ZrO2 with the monoclinic P21/c structure and 9.38% cationic substitution by Ge, unstressed, disorder represented by a single Zr29Ge3O64 quasirandom cell by r2SCAN+rVV10 (remark: the monoclinic phase is strongly distorted) → effective coordination number of germanium 5.1, average bond length of Ge 1.888 Å, effective coordination number of zirconium 6.4, average bond length of Zr 2.127 Å, effective coordination number of oxygen 3.1, average bond length of O 2.098 Å
Ge-doped monoclinic Hf0.5Zr0.5O2 (P21/c) with 6.25% of cation sites doped and uncompensated O vacancies on 1.56% of O sites, unstressed, disorder represented by a single Hf15Zr15Ge2O63 quasirandom cell by r2SCAN+rVV10 → effective coordination number of germanium 4.3, average bond length of Ge 1.948 Å, effective coordination number of hafnium 6.6, average bond length of Hf 2.124 Å, effective coordination number of zirconium 6.5, average bond length of Zr 2.129 Å
t-Hf0.5Zr0.5O2 (space group P42/nmc) co-doped with 12.5% Al and 6.25% Ge on cation sites plus 3.12% compensating V_O per O site, unstressed, disorder represented by a single Hf13Zr13Al4Ge2O62 quasirandom cell by r2SCAN+rVV10 (remark: the tetragonal cell is distorted, and is tetragonal only on average) → effective coordination number of germanium 4.2, average bond length of Ge 1.806 Å, effective coordination number of oxygen 2.9, average bond length of O 2.051 Å
P21/c-phase ZrO2 with 12.5% Ge on cation sites, the dopants filling adjacent cation planes in turn, with the plane normal along the polar phase's b axis, fully relaxed Zr28Ge4O64 supercell by r2SCAN+rVV10 (remark: the monoclinic phase is strongly distorted) → effective coordination number of germanium 4.9, average bond length of Ge 1.860 Å, effective coordination number of zirconium 6.5, average bond length of Zr 2.131 Å, effective coordination number of oxygen 3.1, average bond length of O 2.085 Å